First-principles data

Within PBEsol on r2SCAN+rVV10 geometries, a free-standing (-111) slab of monoclinic (P21/c) ZrO2 with 6 cation layers (bare, doped with 1 Al for Zr and 1 interstitial H per 44 Å² cell, dopants in the second cation layer) (remark: not checked against measurements) is found to have a solution energy (corundum and H2O consumed, monoclinic ZrO2 formed) of 0.845 eV per Al and a doping-induced change in the vacuum level difference (dopant-side surface minus opposite surface) of 0.15 eV.
Within r2SCAN+rVV10, a free-standing HfO2 slab (parent phase: tetragonal P42/nmc, orientation: (101), cation layers: 6) (indexed on a 3.6 × 3.6 × 5.2 Å cell, 1×2 cell, bare, doped with 2 Al for Hf and 1 O vacancy per 89 Å² cell, dopants in the second cation layer) (remark: not checked against measurements; the doped film is only metastable) is found to have an E_sol (α-Al2O3 and m-HfO2 references) of 0.340 eV per Al and a doping-induced change in the vacuum level difference (dopant-side surface minus opposite surface) of -0.80 eV.